DFT results

With r2SCAN, we obtain for a (010)-oriented HgCu2GeS3Te surface [No. 8] (11.9 Å thin film) an ionization energy of 5.6 eV.
Calculations on a (001)-oriented ZrCuF6 surface [No. 12] (12.4 Å thin film) with r2SCAN yield an ionization energy of 8.0 eV.
With HSE06, we obtain for a (100)-oriented PdLa2O2 surface [No. 139] (7.9 Å thin film) an ionization energy of 2.8 eV.
Calculations on Se substituting for Cl in a sheet of ZrBrCl (8.33% Se) with HSE06 (remark: doubtful: the step to a band edge, which was taken from another method's bands, may not hold here) yield an ionization energy of 4.9 eV.
With PBEsol, we obtain for a (10-11)-oriented Ge5Si surface [No. 189] (8.8-Å-thick slab passivated with hydrogen) an ionization energy of 4.7 eV.
With r²SCAN-L, we obtain for a (110)-oriented BaSiF6 surface [No. 225] (15.1 Å thin film) an ionization energy of 7.2 eV.
Calculations on a (110)-oriented B2 KF surface (6.7 Å thin film) with HLE17 yield an ionization energy of 7.1 eV. Measurements on KF (Fm-3m) find an ionisation energy of 10.44 eV (photoelectric threshold).
With PBEsol, we obtain for a 2D sheet of GaSe an ionization energy of 5.8 eV.
Calculations on a (001)-oriented Ag2RaSiSe4 surface [No. 23] (8.4 Å thin film) with PBEsol yield an ionization energy of 5.1 eV.
With HSEsol, we obtain for the (100) surface of Rb2PdP2 [Cmcm] (6.5 Å film) an ionization energy of 1.8 eV.
Calculations on a (100)-oriented K4RbF5 surface [No. 12] (11.0 Å thin film) with r²SCAN+D4 yield an ionization energy of 5.7 eV.
Calculations on a (101)-oriented scheelite-type MoCaO4 surface (4.7 Å thin film) with vdW-DF2 yield an ionization energy of 7.6 eV.
Calculations on a (10-10)-oriented hexagonal CdTe surface (4.0 Å thin film) with PBEsol yield an ionization energy of 5.3 eV. Experiment gives CdTe (F-43m) an ionisation energy of 5.7 eV.
Calculations on a (11-20)-oriented Y2AsSb surface [No. 194] (4.2 Å thin film) with HSEsol (remark: doubtful: this k-mesh is coarse for a metal) yield an ionization energy of 5.4 eV.
With HSE06, we obtain for Cu substituting for Pt (next to 6 S) in a sheet of Pt3SeS5 (1 in 9) (remark: doubtful) an ionization energy of 6.4 eV.
With r2SCAN, we obtain for the (10-11) surface of Rb2Sb2Al2O7 [P-3m1] (12.7 Å film) an ionization energy of 4.9 eV.
Calculations on a sheet of ZrSe2I2 [C2/m] (4 layers) with r²SCAN+D3(BJ) yield an ionization energy of 5.9 eV.
With PBEsol, we obtain for a (11-20)-oriented PbPdF6 surface [No. 166] (11.0 Å thin film) an ionization energy of 8.2 eV.
Calculations on a (100)-oriented Zn3Be2SSe4 surface [No. 119] (3.8 Å thin film) with HISS yield an ionization energy of 6.4 eV.
Calculations on a (100)-oriented Bi2Co2TaSc surface [No. 31] (8.6 Å thin film) with r2SCAN yield an ionization energy of 4.2 eV.
Calculations on the (100) surface of KHBr2 [I4/mcm] (3.6 Å film) with SCAN yield an ionization energy of 7.0 eV.
With PBEsol, we obtain for the (100) surface of MgCd2O3 [Cmc21] (5.3 Å film) an ionization energy of 5.7 eV.
Calculations on a sheet of PdSnSe4 [P2/m] (3 layers) with LDA yield an ionization energy of 5.6 eV.
Calculations on the (010) surface of Ag2PbBr4 [C2/m] (11.2 Å film) with vdW-DF2 yield an ionization energy of 6.2 eV.